Simulation summary

When TaPt2S4Se2 in P-3m1 (on the lattice of TaSn2S4Se2) is calculated with PBE+D3(BJ), the near-Fermi-level density of states (DOS, window half-width ≈ 0.2 eV) is 0.305 states/eV per atom. When cubic AgAu2Sn in F-43m, #216 is calculated with RPBE, the near-Fermi-level density of states (DOS, window half-width ≈ 0.2 eV) is 0.279 states/eV per atom and the ⟨vF⟩ is 9.353 10⁵ m/s. We ran vdW-DF-cx on MgNbMo2 in P2/m and found that its near-Fermi-level density of states (DOS, window half-width ≈ 0.2 eV) is 0.735 states/eV per atom and its ⟨vF⟩ is 4.029 10⁵ m/s. We ran r2SCAN meta-GGA on orthorhombic CoPdSbAs in Pmm2, #25 and found that its near-Fermi-level density of states (DOS, window half-width ≈ 0.2 eV) is 0.547 states/eV per atom. We ran DFT (PBE) on tetragonal MoCoAl2 in P4/mmm, #123 (remark: doubtful: the average over energy may be far from the value at the Fermi level itself, and can even change the other way) and found that its near-Fermi-level density of states (DOS, window half-width ≈ 0.2 eV) is 0.617 states/eV per atom. We ran DFT (PBEsol) on trigonal WSiC2 in P3m1, #156 ([11-20]–[1-100] shear strain: +3%) and found that its near-Fermi-level density of states (DOS, window half-width ≈ 0.2 eV) is 0.389 states/eV per atom, its strain energy per atom is 3.601 meV atom⁻¹ and its stress in shear is 3.473 GPa. When tetragonal Fe2YSi2 in I4/mmm, #139 (lattice parameters set to Fe2ZrSi2 values) is calculated with rev-vdW-DF2, the near-Fermi-level density of states (DOS, window half-width ≈ 0.2 eV) is 0.889 states/eV per atom. We ran WC on CoCuGe2 in Pmn21 and found that its near-Fermi-level density of states (DOS, window half-width ≈ 0.2 eV) is 0.462 states/eV per atom. We ran PBEsol+U on EuMg2Sb2 in P-3m1 (at 6 GPa) (remark: doubtful) and found that its near-Fermi-level density of states (DOS, window half-width ≈ 0.2 eV) is 0.017 states/eV per atom. We ran r2SCAN meta-GGA on rutile VO2 in P42/mnm, #136 and found that its near-Fermi-level density of states (DOS, window half-width ≈ 0.2 eV) is 0.435 states/eV per atom, its spin polarization ratio near the Fermi energy is 100 % and its largest local spin magnetic moment μ_spin is 1.106 μB. When Cd2Bi2Te5 in P-3m1 (+0.75% uniaxial strain along [1-100]) is calculated with DFT-LDA (remark: doubtful), the near-Fermi-level density of states (DOS, window half-width ≈ 0.2 eV) is 0.075 states/eV per atom. When trigonal Ta2NbMoP4 in P3m1, #156 (+4.5% (0001) biaxial strain, out-of-plane dimension fixed) is calculated with DFT (PBEsol), the near-Fermi-level density of states (DOS, window half-width ≈ 0.2 eV) is 0.324 states/eV per atom, the strain energy per atom is 73.73 meV atom⁻¹ and the average in-plane stress (tensile positive) is 15.88 GPa. When tetragonal MgLuIn3Tl3 in P-4m2, #115 (under biaxial strain of +1% in the (001) plane) is calculated with DFT (PBEsol), the near-Fermi-level density of states (DOS, window half-width ≈ 0.2 eV) is 0.538 states/eV per atom, the strain energy per atom is 0.413 meV atom⁻¹ and the average in-plane stress (tensile positive) is 0.265 GPa. We ran DFT (PBE) on tetragonal TaCo2Ag in P4/mmm, #123 (remark: doubtful) and found that its near-Fermi-level density of states (DOS, window half-width ≈ 0.2 eV) is 0.167 states/eV per atom. When orthorhombic ordered Hf0.5Ti0.5Ge in Pmma, #51 (under biaxial strain of +1.5% in the (001) plane) is calculated with optB88-vdW, the near-Fermi-level density of states (DOS, window half-width ≈ 0.2 eV) is 0.473 states/eV per atom, the strain energy per atom is 6.230 meV atom⁻¹ and the average in-plane stress (tensile positive) is 3.660 GPa. We ran optB88-vdW on costibite (CoSbS) (under biaxial strain of -2% in the (100) plane) (remark: doubtful) and found that its near-Fermi-level density of states (DOS, window half-width ≈ 0.2 eV) is 0.124 states/eV per atom. When monoclinic Sc3CoBC3 in Cm, #8 (+0.75% uniaxial strain parallel to [100]) is calculated with DFT (PBE), the near-Fermi-level density of states (DOS, window half-width ≈ 0.2 eV) is 0.439 states/eV per atom, the strain energy per atom is 0.427 meV atom⁻¹ and the σ (uniaxial, tension positive) is 1.903 GPa. We ran LDA (VWN) on a free-standing 2D crystal of ReSSe and found that its near-Fermi-level density of states (DOS, window half-width ≈ 0.2 eV) is 0.708 states/eV per atom. When cubic LiMgAuSn in F-43m, #216 is calculated with DFT (PBEsol), the near-Fermi-level density of states (DOS, window half-width ≈ 0.2 eV) is 0.172 states/eV per atom, the ⟨vF⟩ is 8.101 10⁵ m/s, the G_Hill is 19.52 GPa, the VRH-averaged elastic modulus E is 53.60 GPa, the C11 is 76.90 GPa and the C12 is 66.85 GPa. When a sheet of HfPtS2Te2 (+3% uniaxial strain in its plane, at right angles to a shortest lattice vector, other dimensions held) is calculated with DFT (PBE) (remark: doubtful), the near-Fermi-level density of states (DOS, window half-width ≈ 0.2 eV) is 0.195 states/eV per atom. We ran DFT-LDA on trigonal CuScO2 in P3m1, #156 (lattice parameters set to CuGaO2 values) (remark: doubtful) and found that its near-Fermi-level density of states (DOS, window half-width ≈ 0.2 eV) is 0.170 states/eV per atom. We ran DFT-LDA on hexagonal AgBSi in P63/mmc, #194 (external pressure of 2.5 GPa) and found that its near-Fermi-level density of states (DOS, window half-width ≈ 0.2 eV) is 0.148 states/eV per atom. We ran DFT (PBE) on hexagonal HfMoN2 in P-6m2, #187 (external pressure of 9 GPa) and found that its near-Fermi-level density of states (DOS, window half-width ≈ 0.2 eV) is 0.268 states/eV per atom and its ⟨vF⟩ is 2.417 10⁵ m/s. When hexagonal Au2HgInSn in P-6m2, #187 is calculated with DFT (PBE), the near-Fermi-level density of states (DOS, window half-width ≈ 0.2 eV) is 0.429 states/eV per atom. We ran LDA (VWN) on cubic TaPtSi in F-43m, #216 (lattice parameters set to TaNiSi values) and found that its near-Fermi-level density of states (DOS, window half-width ≈ 0.2 eV) is 0.965 states/eV per atom and its ⟨vF⟩ is 3.171 10⁵ m/s. When IrNi in P4/mmm (on the lattice of CoNi) is calculated with r2SCAN meta-GGA (remark: doubtful), the near-Fermi-level density of states (DOS, window half-width ≈ 0.2 eV) is 0.981 states/eV per atom and the ⟨vF⟩ is 4.390 10⁵ m/s. When rhombohedral VNbCN in R3m, #160 is calculated with BLYP, the near-Fermi-level density of states (DOS, window half-width ≈ 0.2 eV) is 0.448 states/eV per atom and the ⟨vF⟩ is 4.365 10⁵ m/s. When HgZnGaSb2 in P2/m (at 2 GPa) is calculated with PBE+D3(BJ), the near-Fermi-level density of states (DOS, window half-width ≈ 0.2 eV) is 0.394 states/eV per atom. When Ge2Pb5C in Pm is calculated with DFT (PBE), the near-Fermi-level density of states (DOS, window half-width ≈ 0.2 eV) is 0.410 states/eV per atom. We ran DFT (PBE) on Pb2TiTaO6 in P4/mmm (on the lattice of Ba2TiTaO6) and found that its near-Fermi-level density of states (DOS, window half-width ≈ 0.2 eV) is 0.276 states/eV per atom, its spin polarization ratio near the Fermi energy is 50.81 % and its largest local spin magnetic moment μ_spin is 0.730 μB. We ran DFT-LDA on trigonal CuNi2O3 in P-3m1, #164 and found that its near-Fermi-level density of states (DOS, window half-width ≈ 0.2 eV) is 0.683 states/eV per atom, its spin polarization ratio near the Fermi energy is 7.89 % and its largest local spin magnetic moment μ_spin is 1.015 μB. We ran DFT (PBEsol) on gamma-TiCu in P4/nmm, #129 (external pressure of 20 GPa) and found that its near-Fermi-level density of states (DOS, window half-width ≈ 0.2 eV) is 0.537 states/eV per atom and its ⟨vF⟩ is 4.251 10⁵ m/s.